| Formula | Space group | Case | Theory | Remark | Result | experiment |
|---|---|---|---|---|---|---|
| tetragonal LiMnCrF6 | P42nm, no. 102 | - | HSE06 | - | calculated minimum vertical gap between the valence and conduction bands 4.91 eV; density 3.63 g/cm³ | LiMnCrF6 (trigonal, P321): density 3.64 g/cm³ (pycnometry) |
| hexagonal CaLaNi2Sb2 | P63/mmc, no. 194 | - | r2SCAN | - | volume per atom 23 Å^3/atom | - |
| Dy2PtAu3In2 | Pn-3m | - | PBE | - | volume per atom 21 Å^3/atom | - |
| Mn2InSbTe | I4mm | - | r2SCAN | - | volume per atom 29 Å^3/atom | - |
| LiCaBO3 | P-6 | - | HSE06 | - | calculated E_gap 6.1 eV | - |
| trigonal Ni2TiS3 | P-3m1, no. 164 | - | r2SCAN+rVV10 | the magnetic order is undecided | net magnetization 0.0 μB per atom | - |
| triclinic HgSi3Te6 | P-1, no. 2 | non-spin-polarized | PBE | - | formation enthalpy 0.0 eV/atom | - |
| tetragonal K3CoO4 | I-42m, no. 121 | - | r2SCAN+U | - | density 2.77 g/cm³ | - |